First-principles data

Crystal  Space group  Case  Theory  Work function Φ [eV]
titanium monosilicide(010)  Cmmm  4.1 Å slab  DFT (PBE)  3.63
Sn₂ZnNi  -  (10-10) film, around 7 angstroms thick, outermost tin swapped out for germanium  vdW-DF-C09  4.36